Simulation summary

1. alpha-cristobalite SiO2 (101) surface carrying 4.9 × 10¹⁴ single silanols/cm², band of the Si-O stretch of OH bonded to Hf and Si (mixed with the torsion of OH bonded to Si; 2 modes per cell) at the reacting site before the step Hf-O-H* + SiCl4 → Hf-O-SiCl3* + HCl (earlier: HfCl4 binds at O-H and loses Cl as HCl, then H2O replaces the grafted group's Cl with OH, releasing HCl (three times)), computational cell 1.6 nm² in area: r2SCAN+rVV10 average length of the stretching bonds 1.668 angstrom, Cartesian interatomic force constant along the bond 19.9 eV/Å², proportion of the band due to the named motion 47 %